N on O's site in amorphous InGaZnO4, at an O site originally bonded to Ga at 1.93 Å, Zn at 1.95 Å, Ga at 1.97 Å by HSE06 (relaxed in HSE06) (remark: a learned potential made the glass; not checked against measurements, and a related check on crystals missed; one site in one model) => reaction energy of filling the O vacancy (negative if favourable) (from ½N2, charge 0 when empty and -1 when filled, Fermi level at the conduction band minimum) 0.66 eV, reaction energy of filling the O vacancy (negative if favourable) (from ½N2, charge +2 when empty and -1 when filled, Fermi level at the conduction band minimum) 1.73 eV